First-principles data

[ωB97M-V//r2SCAN+rVV10] amorphous SiO2 film surface with an areal OH density of 4.1/nm², bis(ethylcyclopentadienyl)ruthenium adsorbed on a full inhibitor layer of bis(dimethylamino)dimethylsilane (bound by SiMe2(NMe2)2 + H* → SiC4H12N* + C2H7N; 2.1 per nm²), less one molecule per cell,, simulation cell cross-section 1.45 nm² (remark: not checked against measurements; one patch of a glass that a learned potential made; the reference layer relaxed to a lower form; the slab has a lower form): adsorption energy for molecular (undissociated) adsorption, negative if favorable = -1.12 eV